DFT results

AbA–BcB stacking of bilayer WSSe with its S-W-Se sheets in S-to-S contact, sites lettered from the bottom, anions in capitals, doped by two symmetric gates, carriers at 300 K, atoms held fixed / rev-vdW-DF2 with spin-orbit coupling (remark: not checked against measurements) / n_1/n_tot (layers numbered from the bottom) at electron doping n_tot = 0.3×10¹³ cm⁻²: 0.64 / n_2/n_tot (layers numbered from the bottom) at electron doping n_tot = 0.3×10¹³ cm⁻²: 0.36 / n_1/n_tot (layers numbered from the bottom) at electron doping n_tot = 1×10¹³ cm⁻²: 0.62 / n_2/n_tot (layers numbered from the bottom) at electron doping n_tot = 1×10¹³ cm⁻²: 0.38 / n_1/n_tot (layers numbered from the bottom) at electron doping n_tot = 3×10¹³ cm⁻²: 0.59 / n_2/n_tot (layers numbered from the bottom) at electron doping n_tot = 3×10¹³ cm⁻²: 0.41
antiparallel MoS2/WS2 van der Waals bilayer with stacking sequence AbA/CbC (bottom layer first), sites lettered from the bottom, anions in capitals, strained to a common lattice, doped by two symmetric gates, carriers at 300 K, atoms held fixed / LDA (remark: not checked against measurements) / n_1/n_tot (layers numbered from the bottom) at electron doping n_tot = 0.3×10¹³ cm⁻²: 0.79 / n_2/n_tot (layers numbered from the bottom) at electron doping n_tot = 0.3×10¹³ cm⁻²: 0.21 / n_1/n_tot (layers numbered from the bottom) at electron doping n_tot = 1×10¹³ cm⁻²: 0.76 / n_2/n_tot (layers numbered from the bottom) at electron doping n_tot = 1×10¹³ cm⁻²: 0.24 / n_1/n_tot (layers numbered from the bottom) at electron doping n_tot = 3×10¹³ cm⁻²: 0.70 / n_2/n_tot (layers numbered from the bottom) at electron doping n_tot = 3×10¹³ cm⁻²: 0.30
2L GaSe in the parallel AbbA BccB structure, sites lettered from the bottom, anions in capitals, doped by two symmetric gates, carriers at 300 K, atoms held fixed / LDA (remark: not checked against measurements) / n_1/n_tot (layers numbered from the bottom) at electron doping n_tot = 0.3×10¹³ cm⁻²: 0.53 / n_2/n_tot (layers numbered from the bottom) at electron doping n_tot = 0.3×10¹³ cm⁻²: 0.47 / n_1/n_tot (layers numbered from the bottom) at electron doping n_tot = 1×10¹³ cm⁻²: 0.53 / n_2/n_tot (layers numbered from the bottom) at electron doping n_tot = 1×10¹³ cm⁻²: 0.47 / n_1/n_tot (layers numbered from the bottom) at electron doping n_tot = 3×10¹³ cm⁻²: 0.52 / n_2/n_tot (layers numbered from the bottom) at electron doping n_tot = 3×10¹³ cm⁻²: 0.48
monolayer α-In2Se3 (tetrahedral side down) atop monolayer α-In2Se3 (tetrahedral side up) in the AcBbA BcCaB arrangement, sites lettered from the bottom, anions in capitals, doped by two symmetric gates, carriers at 300 K, atoms held fixed / LDA (remark: not checked against measurements) / n_1/n_tot (layers numbered from the bottom) at electron doping n_tot = 0.3×10¹³ cm⁻²: 0.48 / n_2/n_tot (layers numbered from the bottom) at electron doping n_tot = 0.3×10¹³ cm⁻²: 0.52 / n_1/n_tot (layers numbered from the bottom) at electron doping n_tot = 1×10¹³ cm⁻²: 0.48 / n_2/n_tot (layers numbered from the bottom) at electron doping n_tot = 1×10¹³ cm⁻²: 0.52 / n_1/n_tot (layers numbered from the bottom) at electron doping n_tot = 3×10¹³ cm⁻²: 0.49 / n_2/n_tot (layers numbered from the bottom) at electron doping n_tot = 3×10¹³ cm⁻²: 0.51
a parallel bilayer of WSe2 in AbA BcB stacking, sites lettered from the bottom, anions in capitals, doped by two symmetric gates, carriers at 300 K, atoms held fixed / rev-vdW-DF2 with spin-orbit coupling (remark: not checked against measurements) / n_1/n_tot (layers numbered from the bottom) at electron doping n_tot = 0.3×10¹³ cm⁻²: 0.60 / n_2/n_tot (layers numbered from the bottom) at electron doping n_tot = 0.3×10¹³ cm⁻²: 0.40 / n_1/n_tot (layers numbered from the bottom) at electron doping n_tot = 1×10¹³ cm⁻²: 0.59 / n_2/n_tot (layers numbered from the bottom) at electron doping n_tot = 1×10¹³ cm⁻²: 0.41 / n_1/n_tot (layers numbered from the bottom) at electron doping n_tot = 3×10¹³ cm⁻²: 0.57 / n_2/n_tot (layers numbered from the bottom) at electron doping n_tot = 3×10¹³ cm⁻²: 0.43
parallel-stacked MoSe2-on-WSe2 heterobilayer in the AbA BcB configuration, sites lettered from the bottom, anions in capitals, strained to a common lattice, doped by two symmetric gates, carriers at 300 K, atoms held fixed / rev-vdW-DF2 (remark: not checked against measurements) / n_1/n_tot (layers numbered from the bottom) at electron doping n_tot = 0.3×10¹³ cm⁻²: 0.32 / n_2/n_tot (layers numbered from the bottom) at electron doping n_tot = 0.3×10¹³ cm⁻²: 0.68 / n_1/n_tot (layers numbered from the bottom) at electron doping n_tot = 1×10¹³ cm⁻²: 0.33 / n_2/n_tot (layers numbered from the bottom) at electron doping n_tot = 1×10¹³ cm⁻²: 0.67 / n_1/n_tot (layers numbered from the bottom) at electron doping n_tot = 3×10¹³ cm⁻²: 0.36 / n_2/n_tot (layers numbered from the bottom) at electron doping n_tot = 3×10¹³ cm⁻²: 0.64
van der Waals stack of 4 WS2 monolayers arranged as AbA/BcB/AbA/BcB, sites lettered from the bottom, anions in capitals, doped by two symmetric gates, carriers at 300 K, atoms held fixed / r2SCAN+rVV10 (remark: not checked against measurements) / n_1/n_tot (layers numbered from the bottom) at electron doping n_tot = 0.3×10¹³ cm⁻²: 0.23 / n_2/n_tot (layers numbered from the bottom) at electron doping n_tot = 0.3×10¹³ cm⁻²: 0.24 / n_3/n_tot (layers numbered from the bottom) at electron doping n_tot = 0.3×10¹³ cm⁻²: 0.39 / n_4/n_tot (layers numbered from the bottom) at electron doping n_tot = 0.3×10¹³ cm⁻²: 0.13 / n_1/n_tot (layers numbered from the bottom) at electron doping n_tot = 1×10¹³ cm⁻²: 0.28 / n_2/n_tot (layers numbered from the bottom) at electron doping n_tot = 1×10¹³ cm⁻²: 0.21
180°-twisted HfSe2 bilayer with AbC AcB stacking, sites lettered from the bottom, anions in capitals, doped by two symmetric gates, carriers at 300 K, atoms held fixed / rev-vdW-DF2 (remark: not checked against measurements) / n_1/n_tot (layers numbered from the bottom) at electron doping n_tot = 0.3×10¹³ cm⁻²: 0.15 / n_2/n_tot (layers numbered from the bottom) at electron doping n_tot = 0.3×10¹³ cm⁻²: 0.85 / n_1/n_tot (layers numbered from the bottom) at electron doping n_tot = 1×10¹³ cm⁻²: 0.27 / n_2/n_tot (layers numbered from the bottom) at electron doping n_tot = 1×10¹³ cm⁻²: 0.73 / n_1/n_tot (layers numbered from the bottom) at electron doping n_tot = 3×10¹³ cm⁻²: 0.40 / n_2/n_tot (layers numbered from the bottom) at electron doping n_tot = 3×10¹³ cm⁻²: 0.60
multilayer MoSe2 (N = 4 layers) in AbA/BcB/CaC/AbA registry, sites lettered from the bottom, anions in capitals, doped by two symmetric gates, carriers at 300 K, atoms held fixed / r2SCAN+rVV10 (remark: not checked against measurements) / n_1/n_tot (layers numbered from the bottom) at electron doping n_tot = 0.3×10¹³ cm⁻²: 0.31 / n_2/n_tot (layers numbered from the bottom) at electron doping n_tot = 0.3×10¹³ cm⁻²: 0.39 / n_3/n_tot (layers numbered from the bottom) at electron doping n_tot = 0.3×10¹³ cm⁻²: 0.23 / n_4/n_tot (layers numbered from the bottom) at electron doping n_tot = 0.3×10¹³ cm⁻²: 0.06 / n_1/n_tot (layers numbered from the bottom) at electron doping n_tot = 1×10¹³ cm⁻²: 0.32 / n_2/n_tot (layers numbered from the bottom) at electron doping n_tot = 1×10¹³ cm⁻²: 0.35
180°-twisted PtSe2 bilayer with AbC AcB stacking, sites lettered from the bottom, anions in capitals, doped by two symmetric gates, carriers at 300 K, atoms held fixed / r2SCAN+rVV10 (remark: not checked against measurements) / n_1/n_tot (layers numbered from the bottom) at electron doping n_tot = 0.3×10¹³ cm⁻²: 0.45 / n_2/n_tot (layers numbered from the bottom) at electron doping n_tot = 0.3×10¹³ cm⁻²: 0.55 / n_1/n_tot (layers numbered from the bottom) at electron doping n_tot = 1×10¹³ cm⁻²: 0.45 / n_2/n_tot (layers numbered from the bottom) at electron doping n_tot = 1×10¹³ cm⁻²: 0.55 / n_1/n_tot (layers numbered from the bottom) at electron doping n_tot = 3×10¹³ cm⁻²: 0.45 / n_2/n_tot (layers numbered from the bottom) at electron doping n_tot = 3×10¹³ cm⁻²: 0.55